## InAg7 (Pmmm)
PBEsol results
energy of formation: -0.02 eV per atom

## AlCo3WHf2Ge2 (Pm)
PET-OMat-S (machine-learned potential) results
energy of formation: -0.35 eV per atom

## TaCs3O4 (I-42m)
MACE-MPA-0 (machine-learned potential) results
energy of formation: -2.34 eV per atom

## Hg5Pb3S8 (P3m1)
PBEsol results
energy of formation: -0.21 eV per atom

## Zn2AgPt3 (P4/mmm)
optB88-vdW results
remark: doubtful: it includes the strain energy of another functional's geometry
energy of formation: -0.42 eV per atom

## SrB2S4 (Cccm)
BEEF-vdW results
energy of formation: -1.04 eV per atom

## TlH3Cu2S2O10 (C2/m)
revTPSS results
remark: doubtful: it includes the strain energy of another functional's geometry
energy of formation: -0.95 eV per atom

## ReNaF6 (Fm-3m)
SCAN+rVV10 results
energy of formation: -2.47 eV per atom

## TiCu5 (F-43m)
LDA results
remark: doubtful: it includes the strain energy of another functional's geometry
energy of formation: 0.00 eV per atom

## cubic perovskite NiTlF3
r²SCAN results
remark: not the ground state
energy of formation: -2.12 eV per atom

## Zn2PbMgTe4 (Amm2)
LAK results
remark: doubtful: it includes the strain energy of another functional's geometry
energy of formation: -0.54 eV per atom

## ordered SrCd0.5Zn0.5OS (P3m1)
r2SCAN+rVV10 results
energy of formation: -2.03 eV per atom

## Ta3Ir4Ag (P4/mmm)
SOGGA results
energy of formation: -0.34 eV per atom

## Cd3Sn2S3Se2 (Imm2)
MACE-MPA-0 (machine-learned potential) results
energy of formation: -0.44 eV per atom

## Pt2YSi (P63/mmc)
PBEsol results
energy of formation: -1.09 eV per atom

## MgGeS3 (Pnma)
LAK results
remark: doubtful: it includes the strain energy of another functional's geometry
energy of formation: -0.60 eV per atom

## ordered PbSnTe0.5S0.5Se (Cm)
rev-vdW-DF2 results
energy of formation: -0.47 eV per atom

## Hf3N2 (R-3c)
r²SCAN results
remark: doubtful
energy of formation: -1.64 eV per atom

## Bi4Ag2Ba3 (C2/m)
r²SCAN results
energy of formation: -0.72 eV per atom

## ordered Cd0.125Mg0.375Zn0.5Se (P3m1)
r²SCAN results
energy of formation: -1.05 eV per atom

## Rb3CrO8 (I-42m)
vdW-DF2 results
energy of formation: -1.42 eV per atom

## Ba2MnAl2O6 (R-3m)
OFR2 results
remark: doubtful: it includes the strain energy of another functional's geometry
energy of formation: -2.46 eV per atom

## LaKCl4 (P4/mmm)
RPA@r2SCAN results
energy of formation: -2.53 eV per atom

## Sc2Sb (P4/nmm)
HSE06 results
remark: doubtful: it includes the strain energy of another functional's geometry
energy of formation: -0.90 eV per atom